Calculations on an O atom (bonded to 3 In and 1 Ga; 2.75 Å from the defect) at an O vacancy holding one H (charge +1; as H on metal; the missing O was bonded to 3 In; nearest metals In at 2.0 Å, In at 2.2 Å, In at 2.3 Å, Ga at 3.2 Å and Zn at 3.6 Å) in low-density amorphous InGaZnO4 (4.75 g/cm³) with r2SCAN (remark: such values missed their lab check; a learned potential made the glass) yield an oxygen-17 quadrupolar coupling C_Q of -0.60 MHz and an EFG asymmetry parameter η of 0.77.